Computed values

LAK run on Ag2ZnCl4 [Fd-3m] finished: density = 4.18 g/cm³